First-principles data

We ran r²SCAN+rVV10 on initially adsorbate-free hexagonal La2O3(0001) bearing 11.6 adsorbed HBr per nm² (in-plane supercell area: 1.20 nm2) (remark: a rebuilt layer, which a real surface needn't reach; from a provisional projection) and found that its mean Br-La ICOHP (added Br bonded to 3 La) is -2.01 eV and its mean Br-La bond order ICOBI (added Br bonded to 3 La) is 0.34.